Simulation summary

P_Si at the a-Ti$_{0.50}$(Si,Ge)0.50/Si$_{0.5}$Ge$_{0.5}$ interface (wide sample 10, layer 3, site 1, nearest neighbors: 1 Ge, 3 Si) by HSE06 (our DFT code, unrelaxed) → bulk-to-site segregation energy -0.83 eV, change in electron barrier height (ΔΦ$_{B}$,n) -0.388 eV
Ga migration along the Si⁰–Si²⁺–O path at the Si(001)/SiO$_{2}$ interface (model A, entry 32, Si–Si distance 2.36 Å, Si–O–Si angle 142°) by r²SCAN (VASP, relaxed, arrangements: 3, force limit: 0.02, mesh: 4, spin orbit: False) → reaction energy ΔE for the diffusion step -1.59 eV
B substituting for Ge in the film of an amorphous Ti$_{0.50}$(Si,Ge)0.50 contact on Si$_{0.5}$Ge$_{0.5}$ (site 3, 5 Ti and 2 Ge neighbors, sample 3) by HSE06+SOC → bulk-to-site segregation energy -0.23 eV, change in electron barrier height (ΔΦ$_{B}$,n) -0.05 eV
Ga-doped a-Ti$_{0.33}$Si$_{0.67}$/Si contact (sample 2, dopant on Si site 4 in plane 3, with 4 Si neighbors) by r²SCAN (VASP, relaxed, k points: 4, spin orbit: False) → bulk-to-site segregation energy -0.61 eV, change in electron barrier height (ΔΦ$_{B}$,n) 0.460 eV, ΔV (doped − undoped) -1.28 Å³
Ru (21$\bar{3}$0) GB with S_i (site 1) + C_Ru (loose site) by r2SCAN meta-GGA → segregation energy per defect -1.00 eV, grain boundary energy per unit area 0.82 J/m², grain boundary excess volume 1.01 angstrom, resistance-area product 1.029 fΩ m²
Σ17(530) grain boundary in molybdenum containing an interstitial oxygen impurity at site 3 by PET-MAD (a learned potential) → segregation energy per defect -2.22 eV, grain boundary energy per unit area 0.56 J/m², grain boundary excess volume 0.349 angstrom
S substituting for Si in the film (site 1, 2 Ti and 2 Si neighbors) of the amorphous Ti$_{0.50}$Si$_{0.50}$/Si contact (wide sample 9) by HSE06 (VASP, unrelaxed) → bulk-to-site segregation energy -1.75 eV, change in electron barrier height (ΔΦ$_{B}$,n) -0.101 eV
oxygen on the (110) face of iron subjected to +0.5% strain by the mean of r²SCAN and BEEF-vdW → adsorption energy E$_{ads}$ of O at 1/4 monolayer -3.43 eV, differential O chemisorption energy (1/4 → 1/2 ML) -2.28 eV, oxygen adsorption energy for the coverage step from 1/2 to 1 ML -1.36 eV, Δφ(θ = 1/4 ML) 0.51 eV, perpendicular O vibrational frequency at 1/4 ML 479 cm-1, energy of surface–subsurface layer interchange in the presence of chemisorbed O 0.00 eV atom⁻¹
O hopping along O-Ge(for Si⁴⁺)-O in amorphous SiO2, model A (around 49: Si-O-Si 131° and 146°) at -2.2% strain by r²SCAN (VASP, on a learned potential's structure, spin orbit: False) → migration barrier E$_{m}$ 1.71 eV
oxygen chemisorbed on a one-atom-thick platinum overlayer on the (111) face of gold at +2 percent strain by BEEF-vdW (VASP, free layers: 2, k points: 12, layers: 4, spin orbit: False) → adsorption energy E$_{ads}$ of O at 1/4 monolayer -1.62 eV, perpendicular O vibrational frequency at 1/4 ML 329 cm-1
As hopping along Si¹⁺-Si²⁺-O at a thick rough Si(001)/SiO2 interface, model A (entry 16: Si-Si 2.37 Å, Si-O-Si 136°) by r²SCAN (VASP, relaxed, arrangements: 3, test path: True) → migration barrier E$_{m}$ 1.81 eV
(10$\bar{1}$1) GB in Ru by r2SCAN meta-GGA → grain boundary energy per unit area 0.571 J/m², grain boundary excess volume 0.0591 angstrom
Σ = 17 (223) CSL boundary in copper whose large-volume site is occupied by a substitutional sulfur impurity by r²SCAN (VASP, on a learned potential's structure, cutoff ev: 450, mesh ang: 32) → segregation energy per defect -0.25 eV
oxygen on the W(110)-supported Mo monolayer following 1.38 L O$_{2}$ exposure at 300 K by kinetic Monte Carlo on BEEF-vdW (VASP, runs: 64) → oxygen coverage 0.35 ML
In-doped a-Ti$_{0.50}$(Si,Ge)0.50/Si$_{0.5}$Ge$_{0.5}$ contact sample 9 (dopant on Si site 1, plane 3, coordination: 2 Ge + 2 Si) by HSE06+SOC → bulk-to-site segregation energy -0.73 eV, change in electron barrier height (ΔΦ$_{B}$,n) 0.541 eV
O2 on Rh(111), with oxygen at 3/8 ML, beside the pair by BEEF-vdW (VASP) → barrier to O$_{2}$ dissociation 0.35 eV, O$_{2}$ dissociative adsorption energy E$_{ads}$ -1.74 eV, work function before O$_{2}$ adsorption 6.29 eV
H migration along the Si⁰-Si³⁺-O path at the Si(110)/SiO$_{2}$ interface (model H, entry 52, Si-Si bond length 2.31 Å, Si-O-Si angle 146°) by HSE06 hybrid DFT → formation energy with respect to the atom in crystalline silicon -0.24 eV, reaction energy ΔE for the diffusion step 0.510 eV, migration barrier E$_{m}$ 1.15 eV
B for Si in plane 3 (site 5, with 4 Si as neighbours) at a contact of amorphous Ti0.50Si0.50 on Si, wide sample 6 by r2SCAN meta-GGA → ΔV (doped − undoped) -12.0 Å³, residual energy (dopant removed) 0.00015 eV, unrecovered volume change after removing the dopant (magnitude) 0.32 Å³
sodium diffusing along the Si²⁺-O-Si²⁺ bridge (site 15, bond angle 143°) in model B of the SiO$_{2}$/Si(001) interface with a net charge of +1 by HSE06 (CP2K, on a learned potential's structure, auxiliary basis: admm-tz2p) → reaction energy ΔE for the diffusion step -0.02 eV
B for Si in plane 1 (site 2, with 1 Hf and 3 Si as neighbours) at a contact of amorphous Hf0.50Si0.50 on Si, sample 4 by a tunnelling model on HSE06+SOC → log10(contact resistivity in ohm-cm²) -8.33
Si(II)-O-Si(III) migration pathway for silicon at the SiO$_{2}$/Si(110) interface strained by -0.1% (model D, across 12, Si-O-Si = 134°) by HSE06 (CP2K, on relaxed structures, arrangements: 3, test path: True) → migration barrier E$_{m}$ 1.27 eV
O$_{2}$ on a Pt monolayer on Ir(111) with 3/8 ML of preadsorbed O next to the pair by BEEF-vdW (VASP) → barrier to O$_{2}$ dissociation 0.79 eV, O$_{2}$ dissociative adsorption energy E$_{ads}$ 0.74 eV, work function before O$_{2}$ adsorption 6.45 eV
O* on +2%-strained Ni_ML/Cu/Ni(111) by the mean of r²SCAN and BEEF-vdW → adsorption energy E$_{ads}$ of O at 1/4 monolayer -2.69 eV, energy of surface–subsurface layer interchange in the presence of chemisorbed O 0.39 eV atom⁻¹
Sn for Ge in plane 1 (site 3, with 3 Ti, 1 Ge and 2 Si as neighbours) at a contact of amorphous Ti0.62(Si,Ge)0.38 on Si0.5Ge0.5, sample 3 by r2SCAN meta-GGA → ΔV (doped − undoped) 5.27 Å³, residual energy (dopant removed) 0.00018 eV, unrecovered volume change after removing the dopant (magnitude) 0.077 Å³
O–Si(IV)–O hopping pathway for lithium at the interface between Si(001) and SiO$_{2}$ (structure B, total charge +1, around site 30, Si–O–Si bridges of 153° and 157°) by HSE06 (CP2K, on relaxed structures, arrangements: 3, test path: True) → migration barrier E$_{m}$ 0.26 eV
Σ13(510) molybdenum grain boundary containing a monovacancy at the small-volume site by r²SCAN (VASP, on a learned potential's structure, cutoff ev: 450, mesh ang: 32, semicore: True) → segregation energy per defect -2.96 eV, grain boundary energy per unit area 2.02 J/m²
P for Si in plane 2 (site 4, with 1 Ni, 2 Ge and 2 Si as neighbours) at a contact of amorphous Ni0.50(Si,Ge)0.50 on Si0.5Ge0.5, sample 4 by HSE06+SOC → bulk-to-site segregation energy -1.23 eV, change in electron barrier height (ΔΦ$_{B}$,n) -0.171 eV
wide sample 1 of the contact of amorphous Ti$_{0.50}$Si$_{0.50}$ on silicon with Si replaced by As at plane 5, site 8 (4 Si neighbours) by r2SCAN meta-GGA → ΔV (doped − undoped) -0.310 Å³, residual energy (dopant removed) 0.00042 eV, unrecovered volume change after removing the dopant (magnitude) 0.26 Å³
(110) twist grain boundary (Σ = 3) of Cu with C inserted interstitially in cavity 2 by LDA (SIESTA, on a learned potential's structure, basis: double-ζ polarised, mesh ang: 28, transmission mesh ang: 130) → resistance-area product 0.498 fΩ m²
Ru (10$\bar{1}$3) GB with C interstitials at sites 1 and 3 by r²SCAN (CP2K, on a learned potential's structure, f shell: True, mesh ang: 28, transmission mesh ang: 130) → resistance-area product 0.622 fΩ m²
oxygen adsorbed on a single atomic layer of tantalum on niobium (110) by BEEF-vdW (VASP, free layers: 3, k points: 12, layers: 7) → adsorption energy E$_{ads}$ of O at 1/4 monolayer -4.81 eV, differential O chemisorption energy (1/4 → 1/2 ML) -4.58 eV, oxygen adsorption energy for the coverage step from 1/2 to 1 ML -3.80 eV
Ru (10$\bar{1}$3) grain boundary (structure 2) with S at interstitial site 1 by PET-MAD (a learned potential) → segregation energy per defect 0.18 eV, grain boundary excess volume 0.652 angstrom